Computed values

With PBEsol, we obtain for In at the Ge position (site 1 of 2) in monoclinic Ge2SiN4 [Cc, No. 9] (1 in 8) a substitution energy of 2.66 eV.
Calculations on Si at the Al position in rhombohedral InAlO3 [R3c, No. 161] (1 in 8) with PBEsol+D3(BJ) (remark: doubtful: it includes the strain energy of another functional's geometry) yield a substitution energy of 2.04 eV.
Calculations on Cs at the Rb position in tetragonal RbZn4As3 [P4/mmm, No. 123] (1 in 4) with LDA (remark: doubtful: it includes the strain energy of another functional's geometry) yield a substitution energy of -0.12 eV.
Calculations on Cl at the N position in tetragonal Hf4C3N [P4/mmm, No. 123] (under +1.6% of biaxial strain in the (001) plane, 1 in 4) with PBEsol (remark: doubtful: it includes the strain energy of another functional's geometry) yield a substitution energy of 3.24 eV.